Computed values

Formula	Space group	Case	Functional	Remark	Result
Mg2HgZnSeTe3	Amm2	-	HSE06	-	energy relative to the Pmm2 order -20.72 meV/atom
orthorhombic Ti6Co5Ir	#71	+2% [010] uniaxial strain, lateral dimensions fixed	PBEsol	-	density of states within about 0.4 eV of the Fermi level 1.072 states/eV per atom; spin polarisation near the Fermi level 17.74 %; largest spin moment on one atom 1.007 μB; energy relative to the unstrained cell 4.297 meV/atom; uniaxial stress, positive in tension 5.113 GPa
orthorhombic CaFeIrGe2	#22	I-4m2 ordering	PBEsol	doubtful: it relaxed to a cell whose proportions differ from the given one's by over 8%	net magnetic moment 0.16 μB/atom
tetragonal Rb2SnClBr5	#107	-	HSE06	-	volume 35.1 Å³/atom
orthorhombic YIn3AlN5	#44	with the lattice vectors of ScIn3AlN5	HSE06	-	calculated band gap 1.47 eV
tetragonal Cr2FeGaN	#123	+1.2% equibiaxial strain in (001)	MACE-MPA-0 (machine-learned potential)	-	energy relative to the unstrained cell 2.356 meV/atom; mean in-plane stress, positive in tension 2.716 GPa
orthorhombic BaSrHfS4	#65	+1% equibiaxial strain in (001)	LDA	doubtful	hole mass (harmonic mean over directions) 0.834 m_e
tetragonal Zr2AgNiCu2In2	#115	-	HISS	-	calculated band gap 0.00 eV
tetragonal Mg4CeNdSi4	#139	-	HSE06	-	net magnetic moment 0.41 μB/atom
CoNiCuAl2	P3m1	at 12 GPa	WC	-	density of states within about 0.2 eV of the Fermi level 0.528 states/eV per atom
monoclinic KAgO2	#12	-	PBEsol	-	volume 16.2 Å³/atom
orthorhombic In2Al2NAs3	#38	[100]–[001] shear strain: +4.5%	SCAN	doubtful: the average over energy may be far from the value at the Fermi level itself, and can even change the other way	density of states within about 0.2 eV of the Fermi level 0.111 states/eV per atom